Computed values

## the aqueous reaction Si(NH2)(NHSiH3)3 + H2SO4 → NH3 + Si(NHSiH3)3(OS(O)2(OH)), undissociated molecules at 1 mol/L in pure water, no explicit solvent
ωB97M-V/C-PCM//B3LYP-D4 results
remark: checked against only a few measurements
reaction free energy at 25 °C: -69.5 kJ/mol

## amorphous Si3N4 with 4.3 NH2 and 4.3 NH per nm², reaction [C2H3O2]* + Ru(cymene)(chd) → [C2H3O2]Ru(cymene)* + chd (Ru(cymene)(chd) = (1,3-cyclohexadiene)(p-cymene)ruthenium) at a full inhibitor layer of acetic acid (bound by AcOH + NH2* → C2H3O2* + NH3; 4.3 per nm²), less one molecule per cell,, 1.16 nm² cell, gas at 10 Pa
transition-state theory on rev-vdW-DF2//r²SCAN+rVV10 results
remark: not checked against measurements; from a constrained structure, not a true saddle; its edge-sharing tetrahedra may be unusually reactive; one patch of a glass that a learned potential made; the slab has a lower form; the true top may be higher; with estimated vibrations
log10 of the rate constant from the adsorbed state in s⁻¹ at 250 °C: -16.3

## single gas-phase pair of neutral B and P atoms, lowest electronic state found, head-on collision, vs. center-of-mass energy
scalar-relativistic PBE0 results
remark: not checked against measurements
closest-approach distance at 1000 eV: 0.2758 Å
closest-approach distance at 3000 eV: 0.1505 Å

## gaseous CrOCl4, name: tetrachlorooxochromium
ωB97M-V//ωB97X-D3(BJ) results
remark: spin-contaminated; not a one-electron transition, so may not be a spectrum's first strong band
ΔE$_{relax}$ (anion, neutral geometry → anion geometry): -1.03 eV

## gas-phase reaction Si3H8 + HF → SiH(SiH3)2F + H2
CCSD(T)//PBE0-D3(BJ) results
remark: not checked against measurements; the barrier from the reactants' complex may be much higher
Δ‡H (one step, 298 K, from separated reactants): 143.2 kJ/mol

## N substituting for one Mo atom at a depth of 5.2 Å in Mo(111), relaxed N position: off-site
r²SCAN+rVV10 on rescaled rev-vdW-DF2 geometries results
remark: the same calculation in rev-vdW-DF2 missed its lab check on pure metals
formation energy of substitutional N at the Mo site relative to NH$_3$(g) − 3/2 H$_2$(g) and Mo(s): 2.75 eV

## interstitial H in amorphous In-Ga-Zn oxide (In:Ga:Zn = 3:1:1), charge +1, as a hydroxyl whose O is bonded to In at 2.20 Å, In at 2.21 Å, In at 2.38 Å, with the next O 1.69 Å from H
r²SCAN results
remark: a learned potential made the glass; this method's wavenumbers just missed their lab check
ω(O-H), harmonic stretch: 2904 cm⁻¹
O–H bond length: 1.009 Å
q$_{Bader}$(H): 0.63 e

## H-terminated Si(100)-(2×1), one H per surface dimer atom, MoOF4 adsorbed, slab cell with a surface area of 1.18 nm²
transition-state theory on r²SCAN+rVV10 results
remark: not checked against measurements; an electron probably moves on adsorption
Arrhenius E$_{des}$ for intact molecular desorption at 250 °C: 0.39 eV
log10 of the attempt frequency for molecular desorption in s⁻¹ at 250 °C: 16.2
log10 of the molecular desorption rate constant in s⁻¹ at 150 °C: 11.6
log10 of the molecular desorption rate constant in s⁻¹ at 250 °C: 12.5
log10 of the molecular desorption rate constant in s⁻¹ at 350 °C: 13.1

## Ru$_3$ZrC (Pm-3m), relaxed using the r2SCAN functional
r²SCAN + SOC + Boltzmann transport with a constant mean free path results
remark: not checked against measurements
three-axis average of the transverse orbital MR at a field-mean free path product of 100 T nm: 0.37 %
three-axis average of the transverse orbital MR at a field-mean free path product of 1000 T nm: 24 %
longitudinal orbital magnetoresistance Δρ/ρ at Bℓ = 100 T nm, averaged over three axes: 0.027 %
longitudinal orbital magnetoresistance Δρ/ρ at Bℓ = 1000 T nm, averaged over three axes: 0.88 %

## InFI⁺ + I + 2e⁻ channel in electron ionization of gaseous InFI$_2$
r²SCAN-D4//ωB97X-D3(BJ) results
remark: not checked against measurements
thermochemical threshold E$_{th}$(0 K): 10.65 eV

## reactant complex (RC) of the protolysis MoO$_2$Br$_2$(g) + CH$_3$OH(g) → MoO$_2$(CH$_3$O)Br(g) + HBr(g), spin multiplicity 1
PBE0-D3(BJ)//ωB97X-D3(BJ) results
remark: not checked against measurements
ΔH_298 with respect to the isolated reactants: -39.7 kJ/mol

## the gas-phase dissociative ionization e⁻ + Sn(iPr)(NMe2)2 → Sn(NMe2)2 + iPr⁺ + 2 e⁻
ωB97M-V//ωB97X-D3(BJ) results
remark: not checked against measurements
thermochemical threshold E$_{th}$(0 K): 7.89 eV

## fluorinated α-Al$_2$O$_3$(0001) (15.3 bridging F/nm²) with adsorbed Co(CO)$_3$(NO), molecularly adsorbed at 0.73 per nm²
r²SCAN+rVV10 results
surface deformation energy: 0.00 eV
E(adsorbate in adsorbed geometry) − E(relaxed free adsorbate): 0.00 eV
interaction energy of the strained adsorbate and surface in the distortion/interaction analysis: -0.40 eV
dispersion component of the adsorption energy from the nonlocal correlation functional: -0.30 eV

## N$_2$H$_4$* → 2 NH$_2$* on acac-precovered Ru(0001) (1.9 acac/nm²), 1.59 nm² cell, acac: acetylacetonate
harmonic transition-state theory on rev-vdW-DF2 results
remark: this method missed its lab check on clean surfaces' barriers
log10 of the rate constant of the forward reaction in s⁻¹ at 200 °C: 7.6
log10 of the rate constant of the forward reaction in s⁻¹ at 300 °C: 8.6
log10 of the rate constant of the forward reaction in s⁻¹ at 400 °C: 9.4
log10 of the reverse reaction rate per site in s⁻¹ at unit coverages and 300 °C: -2.0

## a-InZnO (In:Zn = 2:1), O atom (bonded to 2 In and 2 Zn; 2.76 Å from the defect) at an O vacancy holding two H (charge 0; as two H on metals; the missing O was bonded to 2 In and 2 Zn; nearest metals In at 2.1 Å, Zn at 2.2 Å, Zn at 2.3 Å, In at 2.3 Å and Zn at 3.3 Å)
r²SCAN results
remark: not checked against measurements; a learned potential made the glass; with the core hole its sign may differ
O 1s binding energy shift in the initial-state approximation, relative to the O mean in the pristine film: 0.05 eV
O 1s BE shift (initial state only, same atom, defective minus pristine): -0.08 eV

## V_O–N complex near the a-Al$_2$O$_3$/a-InGaZnO$_4$ interface, 0.6 Å from interface 1 on the amorphous Al$_2$O$_3$ side
HISS results
remark: one site in one model; a metastable level in HSE06; the glass itself may hold the carrier; includes a wider rearrangement of the stack; its depth differs with its charge; the same calculation in HSE06 missed its lab check
Fermi level above the amorphous InGaZnO$_4$ VBM at which charge states +2 and +1 have equal formation energy: 2.64 eV